DFT results

## TiNbN2 (space group P-6m2), (11-20) slab, 4.4 Å thick
MACE-MPA-0 (machine-learned potential) results
surface energy: 2.42 J/m²

## defect stannite zinc indium selenide (space group I-42m), (101) slab, 10.2 Å thick
PBE+D3 results
electron affinity: 4.65 eV

## cubic scandium mononitride, (001) slab, 18.0 Å thick
PBEsol results
remark: doubtful: it includes the strain energy of another functional's geometry
surface energy: 1.38 J/m²

## Ni (space group Fm-3m), (111) surface, 7.9 Å film
revPBE results
density of states within about 0.2 eV of the Fermi level: 1.633 states/eV per atom
spin polarisation near the Fermi level: -80.00 %
largest spin moment on one atom: 0.692 μB

## hexagonal germanium oxide, H_i[0] center, 27-atom simulation cell, Ge-rich chemical potentials
SevenNet-0+D3(BJ) (machine-learned potential) results
formation energy: 0.37 eV

## ordered In0.5Ga0.5N, thin film exposing the (11-20) face, slab thickness of about 8 Å, indexed in the ordered cell, In atoms nearest the surface replaced with Al
PBE0@PBE results
ionization potential: 6.73 eV

## ordered Sc0.5Al0.5N (space group P-3m1), Ti_Sc center (site 1 of 2), 1-in-12 replacement
PBE0 results
remark: doubtful
net spin moment of the cell: 0.333 μB
largest spin moment on one atom: 0.075 μB

## ordered Sc0.75Al0.25N (space group R-3m), (11-20) slab, 4.6 Å thick
r2SCAN+D3(BJ)-ATM results
calculated band gap: 0.25 eV